r2SCAN+D3(BJ) predicts that a nanosheet of TaMo2Se6 (No. 8) (1 layer) has a WF of 5.46 eV.
PBEsol predicts that Hf4CoP (1 0 1) (No. 124) (4.0 Å film) has a WF of 3.83 eV.
HSE06 predicts that ZrPt7Si2 (1 0 0) (No. 139) (6.0 Å film) has a WF of 5.05 eV.
PBEsol predicts that a (100) film of BaSrAu4 (about 7 Å thick ({11-20} on the underlying hexagonal axes), with Ag for the outermost Au) has a WF of 3.36 eV.
r2SCAN gives YScAuAg (1 1 0) (No. 99) (4.9 Å film) a WF of 3.43 eV.
HSE06 gives TaW3Mo4 (0 1 0) (No. 71) (8.9 Å film) a WF of 4.76 eV.
r2SCAN gives ZrTaSi (1 0 0) (No. 129) (5.7 Å film) a WF of 4.01 eV.
HSE06 gives Ir2AuSi2 (1 0 1) (No. 139) (3.5 Å film) a WF of 4.34 eV.
PBEsol predicts that Pt2Pd7 (11-20) (No. 162) (4.8 Å film) has a WF of 5.41 eV.
LDA predicts that L21 YAg2In (1 1 0) (9.7 Å film) has a WF of 4.18 eV.
r2SCAN predicts that HfMn4As2 (1 0 0) (No. 136) (10.4 Å film) (remark: doubtful) has a WF of 4.49 eV.
r2SCAN+D3(BJ) gives a nanosheet of Ti3Se2 (No. 139) (2 layers) a WF of 4.28 eV.
PBEsol gives the (010) surface of IrCo5 (Cm) (6.4 Å film) a WF of 4.63 eV.
r2SCAN predicts that V2Pt3 (1 1 0) (No. 139) (3.8 Å film) has a WF of 4.90 eV.
PBEsol gives the (010) surface of ZrMoSi (Pnma) (3.5 Å film) a WF of 3.85 eV.
r2SCAN predicts that Sr3BiS4 (1 0 0) (No. 139) (6.0 Å film) (remark: doubtful) has a WF of 2.09 eV.
r2SCAN+SOC predicts that the (110) surface of YScRhPt (P4mm) (4.7 Å film) has a WF of 3.39 eV.
HSE06 predicts that Y3Cu2Zn4 (0 0 1) (No. 12) (22.7 Å film) has a WF of 3.09 eV.
LDA predicts that the (100) surface of Ti2Ta2Zn (Fmmm) (5.2 Å film) has a WF of 3.36 eV.
HSE06 predicts that WCuAl (0001) (No. 151) (10.6 Å film) has a WF of 4.51 eV.
PBEsol gives the (001) surface of V2Mo2C3 (C2/m) (10.2 Å film) a WF of 3.69 eV.
HSEsol predicts that Ta3Mo4Cr (1 1 0) (No. 123) (11.1 Å film) has a WF of 4.75 eV.
r2SCAN predicts that Sc4RuAg3 (1 1 0) (No. 123) (11.5 Å film) has a WF of 3.70 eV.
PBEsol+SOC predicts that the (001) surface of Mg4VO5 (I4/m) (4.2 Å film) (remark: not the ground state) has a WF of 1.98 eV.
LDA predicts that a (010) thin film of Ni2GaP (about 8 Å thick (on the ordered crystal's own axes), with As for the outermost P) has a WF of 4.81 eV.
HISS predicts that Fe8Sn (0 0 1) (No. 139) (7.1 Å film) has a WF of 4.36 eV.
HSE06 gives Hf2CoAu (0 1 0) (No. 11) (6.2 Å film) a WF of 3.93 eV.
r2SCAN predicts that the (010) surface of SrFeN2 (P21/c) (15.3 Å film) has a WF of 2.47 eV.
PBEsol predicts that the (110) surface of IrCoGa2 (P4/mmm) (6.3 Å film) has a WF of 5.01 eV.
HSE06 predicts that a (110) film of K2NaZnF6 (about 9 Å thick) has a WF of 8.61 eV.
LDA gives VSn (10-10) (No. 191) (12.5 Å film) a WF of 4.18 eV.
LDA predicts that In2AlSb3 (1 0 0) (No. 59) (10.0 Å film) has a WF of 4.45 eV.